crystal, system, method, remark, result
monolayer PtSe2 on a polar monolayer of α-In2Se3-type Al2Se3, "1×1 on 1×1 cells, the polar layer strained to fit, as the polar layer's dipole switches from away from PtSe2 to toward it", rev-vdW-DF2, not checked against measurements; sensitive to the choice of valence shells, area-normalized energy change 0.89 meV/Å²
HfSe₂ monolayer on a polar CuInP₂Se₆ monolayer, "√3×√3 on 1×1 cells, rotated by 30°, the polar layer strained to fit, as the polar layer's dipole switches from away from HfSe2 to toward it", rev-vdW-DF2, not checked against measurements; sensitive to the choice of valence shells, area-normalized energy change -0.50 meV/Å²
BN monolayer on a polar CuInP₂Se₆ monolayer, "√7×√7 on 1×1 cells, rotated by 19°, the polar layer strained to fit, as the polar layer's dipole switches from away from BN to toward it", rev-vdW-DF2, not checked against measurements; sensitive to the choice of valence shells, area-normalized energy change -0.89 meV/Å²
GaSe monolayer on a polar CuBiP₂Se₆ monolayer, "√3×√3 on 1×1 cells, rotated by 30°, the polar layer strained to fit, as the polar layer's dipole switches from away from GaSe to toward it", HSE06-D3(BJ) on r2SCAN+rVV10 geometries, "not checked against measurements; probably too large, from the D3 term", area-normalized energy change -1.54 meV/Å²
PtSe₂ monolayer on a polar CuGaP₂Se₆ monolayer, "√3×√3 on 1×1 cells, rotated by 30°, the polar layer strained to fit, as the polar layer's dipole switches from away from PtSe2 to toward it", HSE06-D3(BJ) on r2SCAN+rVV10 geometries, "not checked against measurements; probably too large, from the D3 term", area-normalized energy change -3.80 meV/Å²
HfS₂ monolayer on a polar CuInP₂Se₆ monolayer, "√3×√3 on 1×1 cells, rotated by 30°, the polar layer strained to fit, as the polar layer's dipole switches from away from HfS2 to toward it", HSE06-D3(BJ) on r2SCAN+rVV10 geometries, "not checked against measurements; probably too large, from the D3 term", area-normalized energy change -2.17 meV/Å²
monolayer SnSe2 on a polar monolayer of α-In2Se3-type In2Te3, "2×2 on √3×√3 cells, rotated by 30°, the polar layer strained to fit, as the polar layer's dipole switches from away from SnSe2 to toward it", r2SCAN+rVV10, "not checked against measurements; rough, as the gap is nearly or fully closed", "area-normalized energy change 0.33 meV/Å²; change in the electrostatic potential step ΔV (vacuum above minus vacuum below) 1.639 V; Δ[E_VBM(SnSe₂) − E_VBM(polar layer)] -0.665 eV; variation of the average electric potential at the SnSe₂ atomic positions, measured from the corresponding polar-layer average 0.680 V"